Calculated properties

Compound & Symmetry & Case & Method & Remark & Result \\
\hline
CaFeNiAs2 & I-4m2 & - & r2SCAN meta-GGA & not the ground state & N(E) within ~0.2 eV of EF 0.531 states/eV per atom; spin polarization near the Fermi level -17.35 %; largest single-site spin moment (m_max) 2.491 μ_B \\
Ni2GaSi(1 1 0) & P4/mmm & 7.9 Å film & r2SCAN meta-GGA & - & N(E) within ~0.2 eV of EF 0.482 states/eV per atom \\
FeCo4Ge & - & (100)-cut slab, about 15 Å thick (on the ordered crystal's own axes), with Pt for the outermost Co & DFT (PBEsol) & - & N(E) within ~0.2 eV of EF 1.007 states/eV per atom; spin polarization near the Fermi level -47.02 %; largest single-site spin moment (m_max) 2.611 μ_B \\
Ir & - & (0001)-cut slab, about 13 Å thick, with Ru for the outermost Ir & TASK & - & N(E) within ~0.2 eV of EF 1.040 states/eV per atom \\
LaRuIrB2 & I-4m2 & - & DFT (PBEsol) & - & N(E) within ~0.2 eV of EF 0.266 states/eV per atom; polycrystalline shear modulus in the Voigt-Reuss-Hill approximation 79.28 GPa; E_VRH 199.0 GPa; elastic stiffness coefficient c11 336.2 GPa; elastic stiffness coefficient c12 114.0 GPa; elastic stiffness coefficient c13 55.99 GPa \\
Ni2Cu2Al3(11-20) & R3m & 4.0 Å film & HSE06 hybrid DFT & - & N(E) within ~0.2 eV of EF 0.394 states/eV per atom \\
LaY4Au5 & P4/mmm & (110) surface, 5.0 Å film & HISS & - & N(E) within ~0.2 eV of EF 0.742 states/eV per atom \\
Ti2PdCu2Zn2(10-11) & R-3m & 3.6 Å film & HSE06 hybrid DFT & - & N(E) within ~0.2 eV of EF 0.375 states/eV per atom; spin polarization near the Fermi level -16.85 %; largest single-site spin moment (m_max) 1.106 μ_B \\
Ti4CoGe3 & I4/mcm & (101) surface, 11.0 Å film & DFT-LDA & - & N(E) within ~0.2 eV of EF 1.017 states/eV per atom \\
NiAs-type IrSn & P63/mmc & (110) surface, 10.4 Å film & DFT (PBEsol) & - & N(E) within ~0.2 eV of EF 0.435 states/eV per atom \\
AuSb(1 1 0) & Fm-3m & 10.0 Å film & HSE12s & - & N(E) within ~0.2 eV of EF 0.576 states/eV per atom \\
In3Te(11-20) & R-3m & 8.2 Å film & HSE03+SOC & - & N(E) within ~0.2 eV of EF 0.337 states/eV per atom \\
Cu2RhSe4(0 0 1) & P2/m & 11.4 Å film & DFT (PBEsol) & - & N(E) within ~0.2 eV of EF 0.372 states/eV per atom \\
IrO3 & R-3c & - & HSE06 hybrid DFT & - & N(E) within ~0.2 eV of EF 0.281 states/eV per atom \\
Mg4PdZn2 & - & (0001)-cut slab, about 7 Å thick (on the ordered crystal's own axes) & DFT (PBEsol) & - & N(E) within ~0.2 eV of EF 0.412 states/eV per atom \\
ZrCuAl(10-10) & P-62m & 5.7 Å film & HSE06 hybrid DFT & - & N(E) within ~0.2 eV of EF 0.866 states/eV per atom \\
CrCu8(0 0 1) & I4/mmm & 7.3 Å film & DFT (PBEsol) & - & N(E) within ~0.2 eV of EF 0.419 states/eV per atom; spin polarization near the Fermi level -2.31 %; largest single-site spin moment (m_max) 3.687 μ_B \\
Mn6Ge2P(10-10) & P-62m & 10.9 Å film & HSEsol & - & N(E) within ~0.2 eV of EF 0.449 states/eV per atom; spin polarization near the Fermi level -30.47 %; largest single-site spin moment (m_max) 4.010 μ_B \\
Ti2V4W3 & P-3m1 & - & HSE06 hybrid DFT & - & N(E) within ~0.2 eV of EF 1.156 states/eV per atom \\
YbGa(1 1 0) & Pm-3m & 12.4 Å film & MS-PBEl & - & N(E) within ~0.2 eV of EF 0.447 states/eV per atom \\
W3GaAl3Ge2(0 0 1) & C2 & 13.3 Å film & r2SCAN meta-GGA & - & N(E) within ~0.2 eV of EF 0.406 states/eV per atom \\
FeCo5Al4(1 1 0) & P4/mmm & 6.0 Å film & r2SCAN meta-GGA & - & N(E) within ~0.2 eV of EF 0.460 states/eV per atom; spin polarization near the Fermi level -4.65 %; largest single-site spin moment (m_max) 3.126 μ_B \\
YHf4Ru5 & P4/mmm & (101) surface, 12.7 Å film & r2SCAN+SOC & - & N(E) within ~0.2 eV of EF 0.338 states/eV per atom \\
Sr3Au2Sn(1 0 1) & P4/mmm & 14.4 Å film & r2SCAN meta-GGA & doubtful & N(E) within ~0.2 eV of EF 0.586 states/eV per atom \\